PBEsol predicts that randomly distributed Ti_Ta substitutional defects in Ta (space group Im-3m) (N_defects/N_sites = 6.0/100) has an RMS atomic displacement from lattice sites of 0.01 angstrom and a largest principal strain against the perfect crystal at equal volume, in any cell, uncertain by up to 2 points of 0.4 %.